First-principles data

With HSE, we obtain for an interstitial nitrogen atom (N_i) in 4H-carborundum (4H polytype, charge +2, spin 1/2, about Cs symmetry, nucleus: C with 4 Si at 1.84 to 1.90 Å, 3.66 Å from the atom with the most spin, mean of 4 alike) a principal ¹³C hyperfine value (smallest in size) of 5.20 MHz, a principal ¹³C hyperfine value (middle in size) of 5.23 MHz, a principal ¹³C hyperfine value (largest in size) of 13.5 MHz and a core-polarization part of the isotropic ¹³C hyperfine coupling of -2.59 MHz.
With r2SCAN+rVV10, we obtain for the band of the symmetric Mo-Cl stretch of Cl bonded to Mo (one mode per cell) at the reacting site before the step O-MoCl4* + H2O + H2O → O-MoCl3(OH)* + HCl + H2O (earlier: MoCl5 binds at O-H and loses Cl as HCl) on α-cristobalite SiO2(101) with 4.9 single silanols per nm² (1.6 nm² cell) (remark: such values missed their lab check in r2SCAN+rVV10) a harmonic wavenumber of 402 cm-1.
With HSE, we obtain for the Sc-Zn compound ScZn2 (P6_3/mmc) (after r2SCAN structural relaxation) a product ρλ of resistivity and mean free path (constant mean free path, along a) of 15.3 ×10⁻¹⁶ Ω m², a product ρλ of resistivity and mean free path (constant mean free path, along c) of 20.5 ×10⁻¹⁶ Ω m² and a product ρλ of resistivity and mean free path (constant mean free path, from the conductivity's mean over directions) of 16.7 ×10⁻¹⁶ Ω m².
With HSE06 (partly with r2SCAN force constants) + T-matrix and Boltzmann transport, we obtain for a vacancy on N's site in wurtzite aluminium nitride (charge state +3, free-carrier scattering neglected, defect concentration 1 × 10²⁰ cm⁻³) (remark: the same calculation in r2SCAN missed its lab check on dopants that give free carriers; the defect's scattering is probably a little low; a lower structure may have been missed; this charge state may not be the stable one) a lattice thermal conductivity at 300 K (perpendicular to c) of 142 W/(m K) and a lattice thermal conductivity at 300 K (along c) of 135 W/(m K).
With r²SCAN, we obtain for lanthanum nickel silicide (LaNi4Si) (Cmmm) (r2SCAN cell and atomic positions, with b > a > c) a ballistic conductance per area (across the (001) plane) of 0.606 ×10¹⁵ S/m², a ballistic conductance per area (across the (100) plane) of 0.500 ×10¹⁵ S/m², a ballistic conductance per area (across the (010) plane) of 0.672 ×10¹⁵ S/m², a ballistic conductance per area (across the (110) plane) of 0.561 ×10¹⁵ S/m², a ballistic conductance per area (across the (101) plane) of 0.566 ×10¹⁵ S/m² and a ballistic conductance per area (across the (011) plane) of 0.644 ×10¹⁵ S/m².
Calculations on the aqueous cleavage of the Sn-O bond of Sn(CH3)(OH)2-OSn(OH)2CH3 (a cluster model of a tin-oxo resist) by HF with H3O⁺ (pathway via initial coordination of the entering group to the metal, an alternative to the lowest one located, 3 additional explicit waters, preassembled etchant at 1 mol/L) with r2SCAN-D4/SMD//B3LYP-D4 (remark: this method missed its lab check; the metal has fewer neighbors than in many solids, so may react far more easily than its film; the metal may hold too few waters; ωB97M-V's barriers on metals are below measured ones; forms with a further bridge, which can be much lower, were left out) yield a Gibbs energy barrier at 25 °C (largest rise from the reactants or any minimum reached first) of 50.9 kJ/mol.
With r²SCAN, we obtain for an O atom (bonded to 2 In and 1 Ga; 3.85 Å from the defect) at interstitial H (charge -1; as a hydroxyl; nearest metals In at 2.7 Å, In at 2.7 Å, In at 3.0 Å, In at 3.3 Å and In at 3.5 Å) in non-crystalline In–Ga–Zn oxide with [In]:[Ga]:[Zn] = 3:1:1 (remark: not checked against measurements; a learned potential made the glass; it may ionize in a larger cell; metals trap two of the electrons, and in HSE06 such forms are almost never as stable as charge +1; without the cell's charged background, about 0.2 eV higher per unit of positive charge; with the core hole its sign may differ) an initial-state O 1s binding-energy shift (relative to its element's mean in the defect-free film) of 0.21 eV and an initial-state O 1s binding-energy shift (relative to the same atom without the defect) of 0.03 eV.
With HSE06 on r2SCAN geometries, we obtain for an O atom (bonded to 1 In and 2 Ga at 1.82 to 2.26 Å) in amorphous In-Ga-Zn oxide (In:Ga:Zn = 1:2:1) (defect-free, quenched sample 1) (remark: such values missed their lab check; a learned potential made the glass) a quadrupole coupling C_Q of ¹⁷O of 5.85 MHz.